Calculations on an O atom (bonded to 2 In and 2 Zn; 3.73 Å from the defect) at an O vacancy holding one H (charge -1; as H on metal; the missing O was bonded to 1 In, 1 Ga and 2 Zn; nearest metals Zn at 1.8 Å, In at 2.0 Å, Ga at 2.2 Å, Zn at 2.3 Å and In at 3.4 Å) in non-crystalline InGaZnO4 formed by cooling at 270 kelvin per picosecond with LAK on r2SCAN geometries (remark: such values missed their lab check; a learned potential made the glass; it may ionize in a larger cell; metals trap two of the electrons, and in HSE06 such forms are almost never as stable as charge +1; includes a lasting rearrangement of the glass; the sign means little, as η is near 1) yield a ¹⁷O QCC (C_Q) of 2.58 MHz.
Calculations on an O atom (bonded to 1 In and 3 Zn; 3.10 Å from the defect) at interstitial H (charge -1; as a hydroxyl; nearest metals Zn at 2.4 Å, Zn at 2.6 Å, Zn at 2.7 Å, Zn at 2.7 Å and Zn at 2.9 Å) in a-InZnO (In:Zn = 1:1) with LAK on r2SCAN geometries (remark: such values missed their lab check; a learned potential made the glass; it may ionize in a larger cell; metals trap two of the electrons, and in HSE06 such forms are almost never as stable as charge +1; includes a lasting rearrangement of the glass) yield a ¹⁷O QCC (C_Q) of -1.49 MHz.
With LAK on r2SCAN geometries, we obtain for an O atom (bonded to 4 In; 3.90 Å from the defect) at an O vacancy holding two H (charge +2; as one H on metal and a hydroxyl; the missing O was bonded to 4 In; nearest metals In at 2.0 Å, In at 2.3 Å, In at 2.4 Å, In at 3.0 Å and In at 3.7 Å) in amorphous In2O3 (a-In2O3) (remark: such values missed their lab check; a learned potential made the glass) a ¹⁷O QCC (C_Q) of 1.42 MHz.
With HSE06 on r2SCAN geometries, we obtain for an O atom (bonded to 1 Ga and 3 Zn; 2.74 Å from the defect) at an O vacancy holding one H (charge +1; as H on metal; the missing O was bonded to 1 In and 2 Zn; nearest metals Zn at 1.8 Å, In at 2.0 Å, Zn at 2.8 Å, Zn at 2.9 Å and Zn at 3.0 Å) in amorphous phase of In-Ga-Zn-O with 1:1:2 cation stoichiometry (remark: such values missed their lab check; a learned potential made the glass) a ¹⁷O QCC (C_Q) of 2.98 MHz.
Calculations on an O atom (bonded to 3 Zn; 3.37 Å from the defect) at an O vacancy (charge +2; the missing O was bonded to 1 Ga and 3 Zn; nearest metals Zn at 2.0 Å, Zn at 2.3 Å, Zn at 2.5 Å, Ga at 3.2 Å and Ga at 3.2 Å) in a-GaZnO (Ga:Zn = 1:1) with DFT (r2SCAN) (remark: such values missed their lab check; a learned potential made the glass; includes a lasting rearrangement of the glass) yield a ¹⁷O QCC (C_Q) of 3.99 MHz and an asymmetry parameter η of the electric field gradient tensor of 0.17.
Calculations on an O atom (bonded to 3 Ga; 3.86 Å from the defect) at interstitial H (charge -1; as a hydroxyl; nearest metals Ga at 2.5 Å, Ga at 2.5 Å, Zn at 2.6 Å, Zn at 2.7 Å and Ga at 3.1 Å) in amorphous Ga-Zn oxide (Ga:Zn = 2:1) with DFT (r2SCAN) (remark: such values missed their lab check; a learned potential made the glass; metals trap two of the electrons, and in HSE06 such forms are almost never as stable as charge +1; includes a lasting rearrangement of the glass) yield a ¹⁷O QCC (C_Q) of 5.41 MHz and an asymmetry parameter η of the electric field gradient tensor of 0.38.
Calculations on an O atom (bonded to 2 In and 1 Zn at 1.87 to 2.11 Å) in amorphous phase of In-Ga-Zn-O with 3:1:1 cation stoichiometry (defect-free, quenched sample 3) with DFT (r2SCAN) (remark: such values missed their lab check; a learned potential made the glass) yield a ¹⁷O QCC (C_Q) of 5.25 MHz and an asymmetry parameter η of the electric field gradient tensor of 0.07.
Calculations on an O atom (bonded to 1 In, 1 Ga and 2 Zn at 1.90 to 2.16 Å) in amorphous In-Ga-Zn oxide (In:Ga:Zn = 1:2:1) (defect-free, quenched sample 1) with r2SCAN with semicore states (remark: such values missed their lab check; a learned potential made the glass) yield a ¹⁷O QCC (C_Q) of -1.79 MHz.
With DFT (r2SCAN), we obtain for an O atom (bonded to 2 In and 1 Ga; 2.02 Å from the defect) at an O vacancy (charge +2; the missing O was bonded to 4 In; nearest metals In at 2.1 Å, In at 2.2 Å, In at 2.5 Å, In at 2.7 Å and Ga at 3.7 Å) in a-InGaO (In:Ga = 1:1) (remark: such values missed their lab check; a learned potential made the glass) a ¹⁷O QCC (C_Q) of 5.92 MHz and an asymmetry parameter η of the electric field gradient tensor of 0.13.
With LAK on r2SCAN geometries, we obtain for an O atom (bonded to 2 In and 2 Ga; 3.02 Å from the defect) at an O vacancy holding one H (charge +1; as H on metal; the missing O was bonded to 4 Ga; nearest metals Ga at 1.8 Å, Ga at 2.0 Å, Ga at 2.2 Å, Ga at 2.2 Å and Ga at 3.3 Å) in a-InGaO (In:Ga = 1:2) (remark: such values missed their lab check; a learned potential made the glass) a ¹⁷O QCC (C_Q) of -1.71 MHz.
With LAK on r2SCAN geometries, we obtain for an O atom (bonded to 1 In, 1 Ga and 1 Zn; 3.82 Å from the defect) at an O vacancy (charge +2; the missing O was bonded to 2 Ga and 1 Zn; nearest metals Zn at 1.6 Å, Ga at 2.4 Å, Ga at 2.7 Å, Zn at 3.5 Å and Ga at 3.5 Å) in amorphous phase of In-Ga-Zn-O with 2:3:1 cation stoichiometry (remark: such values missed their lab check; a learned potential made the glass) a ¹⁷O QCC (C_Q) of 3.67 MHz.
Calculations on an O atom (bonded to 3 In; 3.00 Å from the defect) at an O vacancy holding one H (charge -1; as H on metal; the missing O was bonded to 4 In; nearest metals In at 1.9 Å, In at 2.4 Å, In at 2.7 Å, In at 2.9 Å and In at 3.5 Å) in amorphous In-Ga-Zn oxide (In:Ga:Zn = 2:1:1) with DFT (r2SCAN) (remark: such values missed their lab check; a learned potential made the glass; it may ionize in a larger cell; metals trap two of the electrons, and in HSE06 such forms are almost never as stable as charge +1) yield a ¹⁷O QCC (C_Q) of 4.27 MHz and an asymmetry parameter η of the electric field gradient tensor of 0.42.
With LAK on r2SCAN geometries, we obtain for an O atom (bonded to 2 In and 2 Zn; 3.12 Å from the defect) at interstitial H (charge +1; as a hydroxyl; nearest metals In at 2.6 Å, In at 2.7 Å, In at 2.8 Å, Ga at 2.8 Å and In at 2.9 Å) in amorphous phase of In-Ga-Zn-O with 3:1:2 cation stoichiometry (remark: such values missed their lab check; a learned potential made the glass) a ¹⁷O QCC (C_Q) of 2.32 MHz.
With DFT (r2SCAN), we obtain for an O atom (bonded to 2 In and 1 Ga; 2.43 Å from the defect) at an O vacancy holding two H (charge 0; as two H on metals; the missing O was bonded to 3 In and 1 Ga; nearest metals Ga at 1.9 Å, In at 2.3 Å, In at 2.3 Å, In at 2.4 Å and In at 3.5 Å) in amorphous In-Ga-Zn oxide (In:Ga:Zn = 5:1:3) (remark: such values missed their lab check; a learned potential made the glass) a ¹⁷O QCC (C_Q) of 5.17 MHz and an asymmetry parameter η of the electric field gradient tensor of 0.46.
Calculations on an O atom (bonded to 2 In and 2 Zn; 2.86 Å from the defect) at an O vacancy holding one H (charge +1; as H on metal; the missing O was bonded to 3 In and 1 Ga; nearest metals Ga at 1.9 Å, In at 2.2 Å, In at 2.4 Å, In at 2.5 Å and Ga at 3.4 Å) in amorphous phase of In-Ga-Zn-O with 2:1:2 cation stoichiometry with HSE06 on r2SCAN geometries (remark: such values missed their lab check; a learned potential made the glass) yield a ¹⁷O QCC (C_Q) of 2.80 MHz.
With HSE06 on r2SCAN geometries, we obtain for an O atom (bonded to 1 In and 2 Ga; 3.02 Å from the defect) at an O vacancy holding two H (charge 0; as two H on metals; the missing O was bonded to 1 In and 2 Ga; nearest metals Ga at 2.1 Å, Ga at 2.4 Å, In at 2.5 Å, Ga at 2.9 Å and Ga at 3.3 Å) in amorphous phase of In-Ga-Zn-O with 1:4:1 cation stoichiometry (remark: such values missed their lab check; a learned potential made the glass) a ¹⁷O QCC (C_Q) of 6.10 MHz.
Calculations on an O atom (bonded to 3 Ga; 3.18 Å from the defect) at interstitial H (charge +1; as a hydroxyl; nearest metals Ga at 2.4 Å, Ga at 2.6 Å, Ga at 2.6 Å, Ga at 2.8 Å and Ga at 3.4 Å) in a-GaZnO (Ga:Zn = 5:1) with LAK on r2SCAN geometries (remark: such values missed their lab check; a learned potential made the glass; includes a lasting rearrangement of the glass) yield a ¹⁷O QCC (C_Q) of 5.85 MHz.
With DFT (r2SCAN), we obtain for an O atom (bonded to 1 In and 3 Zn at 1.96 to 2.11 Å) in amorphous phase of In-Ga-Zn-O with 1:3:2 cation stoichiometry (defect-free, quenched sample 3) (remark: such values missed their lab check; a learned potential made the glass; the sign means little, as η is near 1) a ¹⁷O QCC (C_Q) of 1.94 MHz and an asymmetry parameter η of the electric field gradient tensor of 0.99.
Calculations on an O atom (bonded to 1 Ga and 3 Zn; 3.05 Å from the defect) at interstitial H (charge -1; as H on metal; nearest metals Ga at 1.6 Å, Zn at 2.0 Å, Zn at 2.1 Å, Zn at 3.2 Å and Zn at 3.3 Å) in amorphous phase of In-Ga-Zn-O with 1:3:6 cation stoichiometry with DFT (r2SCAN) (remark: such values missed their lab check; a learned potential made the glass; usually not the lowest form at this charge) yield a ¹⁷O QCC (C_Q) of 2.54 MHz and an asymmetry parameter η of the electric field gradient tensor of 0.85.
With DFT (r2SCAN), we obtain for an O atom (bonded to 4 In; to 3 In without the defect; 3.73 Å from the defect) at an O vacancy holding one H (charge +1; as H on metal; the missing O was bonded to 3 In; nearest metals In at 1.9 Å, In at 2.2 Å, In at 2.8 Å, In at 3.3 Å and In at 3.6 Å) in amorphous phase of In-Ga-Zn-O with 10:1:1 cation stoichiometry (remark: such values missed their lab check; a learned potential made the glass) a ¹⁷O QCC (C_Q) of -2.63 MHz and an asymmetry parameter η of the electric field gradient tensor of 0.50.
Calculations on an O atom (neighbours Ga at 1.84 Å (which has 4 O), In at 2.11 Å (5 O), In at 2.21 Å (6 O); 2.57 Å from the defect) at an O vacancy (charge 0; the missing O was bonded to 2 In and 2 Ga; nearest metals Ga at 1.8 Å, In at 1.9 Å, Ga at 2.2 Å, In at 2.7 Å and Ga at 3.3 Å) in a-InGaO (In:Ga = 3:1) with HSE06 on r2SCAN geometries (remark: such values missed their lab check; a learned potential made the glass; it may ionize in a larger cell) yield a ¹⁷O QCC (C_Q) of 5.46 MHz and an asymmetry parameter η of the electric field gradient tensor of 0.12.
Calculations on an O atom (bonded to 2 In, 1 Ga and 1 Zn; 3.86 Å from the defect) at interstitial H (charge -1; as a hydroxyl; nearest metals Ga at 2.4 Å, In at 2.6 Å, In at 2.6 Å, In at 2.6 Å and In at 2.9 Å) in amorphous phase of In-Ga-Zn-O with 2:2:1 cation stoichiometry with HSE06 on r2SCAN geometries (remark: such values missed their lab check; a learned potential made the glass; it may ionize in a larger cell; metals trap two of the electrons, and in HSE06 such forms are almost never as stable as charge +1) yield a ¹⁷O QCC (C_Q) of 2.14 MHz.
Calculations on an O atom (bonded to 1 In and 2 Ga at 1.86 to 2.18 Å) in amorphous phase of In-Ga-Zn-O with 4:2:3 cation stoichiometry (defect-free, quenched sample 3) with r2SCAN with semicore states (remark: such values missed their lab check; a learned potential made the glass) yield a ¹⁷O QCC (C_Q) of 4.92 MHz.
With LAK on r2SCAN geometries, we obtain for an O atom (neighbours Ga at 1.89 Å (which has 5 O), Ga at 1.90 Å (4 O), Ga at 1.93 Å (4 O); 3.84 Å from the defect) at an O vacancy (charge +2; the missing O was bonded to 3 Ga; nearest metals Ga at 1.7 Å, Ga at 2.0 Å, Ga at 2.0 Å, Ga at 3.0 Å and Ga at 3.5 Å) in amorphous Ga2O3 (a-Ga2O3) (remark: such values missed their lab check; a learned potential made the glass; includes a lasting rearrangement of the glass) a ¹⁷O QCC (C_Q) of 6.54 MHz and an asymmetry parameter η of the electric field gradient tensor of 0.24.
Calculations on an O atom (bonded to 2 In and 2 Zn at 2.04 to 2.13 Å) (the lower in coupling of 2 such) in amorphous In-Zn oxide (In:Zn = 1:2) (defect-free, quenched sample 2) with HSE06 on r2SCAN geometries (remark: such values missed their lab check; a learned potential made the glass) yield a ¹⁷O QCC (C_Q) of 0.93 MHz.